Simulation summary

CsAs4N3O6 in P6/mmm, +5.4% [1-100]/[11-20] shear strain by mBJ (remark: doubtful) => hole effective mass (harmonic mean over directions) 2.886 m0
Gd6TaO12 in R-3 by PBEsol+SOC => mean density of states in a window of roughly ±0.4 eV centred on E_F 0.264 states/eV per atom, largest single-site spin moment (m_max) 6.694 Bohr magnetons, maximum absolute m_orb over all atomic sites 0.007 Bohr magnetons